Simulation summary

SevenNet-0 (machine-learned potential) gives orthorhombic RbLi2Bi (Pmmn) (lattice fixed to that of CsLi2Bi) a highest zone-centre vibration of the computed cell of 351.2 cm⁻¹. PBEsol predicts that ordered AlP$_{0.75}$Sb$_{0.25}$ (R3m) (-1.2% [0001] uniaxial strain) (remark: without LO-TO splitting) has a highest zone-center phonon frequency of 444 cm⁻¹. r2SCAN predicts that Pb$_2$SnSTe$_2$ (P3m1) (remark: doubtful) has a hole mass (harmonic mean over directions) of 0.175 m_e. DD-RSH-CAM+SOC predicts that Ba$_2$CN$_2$Br$_2$ (C2/m) (biaxially strained by -1.5% in the (001) plane) has a theoretical band gap of 6.46 eV.